[r2SCAN meta-GGA] RbLuO2 (R-3m), (10-17) surface: E_surf = 0.66 J/m2
[r2SCAN+rVV10] Ni5Se8 (F-43m): magnetization M = 0.00 μB/atom
[r2SCAN+rVV10] ordered HfTe1.5S1.5 (Pm): bulk modulus B = 33 GPa
[r2SCAN+rVV10] Sb4TaV4 (I4/m): CIELAB chroma C*ab = 2, CIELAB L* = 76, a* (CIE 1976 L*a*b*) = 0.00, yellowness (b*) = 2, smallest principal value of ħω_p = 0.92 eV, second-highest principal plasma energy divided by the highest = 0.59
[r2SCAN meta-GGA] HfWSi (Pnma): mass per unit volume = 13.15 g/cm^3, E_compound − E_competing phases = -34 meV per atom, cohesive energy per atom = 6.99 eV/atom, N(EF) = 0.36 per eV per atom
[r2SCAN meta-GGA] N4WZn3 (Pmn2_1): phonon thermal conductivity κph in the direction where it is highest, from the Boltzmann equation with r2SCAN at 300 K = 41.30 W m⁻¹ K⁻¹
[r2SCAN+D4] I2SeTh2 (R-3m): magnetization M = 0.00 μB/atom
[r2SCAN meta-GGA] Si2Ta3 (P4/mbm): second-highest principal plasma energy divided by the highest = 1, solar-weighted absorptance of a planar surface = 42 %, daylight transmittance at a film thickness of 10 nm = 22 %, −ε′/ε″ (633 nm) = 0.02, power reflection coefficient at 633 nm = 56 %, reflectance contrast between polarisations at 633 nm = 0 points
[r2SCAN meta-GGA] Na2S4SnZn (I-4), (100)-oriented surface: E_surf = 0.42 J/m2
[AMSET without the carriers' screening of phonons (r2SCAN's bands fitted to HSE06's, with spin-orbit coupling)] zircon LuO4V: Fröhlich scattering fraction for electrons in the impurity-free crystal at 900 K = 100 %, n-type power factor anisotropy at 900 K (AMSET, best-axis peak over worst-axis value at the same doping) = 1.3, n-type PF_max at 900 K (AMSET, best axis) = 2.8 μW/(cm K²), σ (AMSET, ne = 10¹⁹ cm⁻³, T = 900 K) = 3 S/cm, μe (n = 10¹⁹ cm⁻³, 900 K, AMSET) = 2 cm² V⁻¹ s⁻¹
[DD-RSH-CAM with spin-orbit coupling] Ga2SSi (I-42d): computed smallest vertical gap relative to the band gap Eg, both from DD-RSH-CAM = 0.19 eV
[r2SCAN meta-GGA] LaAu3Si2 (P6/mmm) (remark: the magnetic order is undecided): maximum local moment m_max = 0.14 Bohr magnetons, magnetisation μ0M = 0.03 T, absolute value of the spin polarization at EF = 16 %, FM stabilisation energy against the most favourable competing order = -2 meV per magnetic atom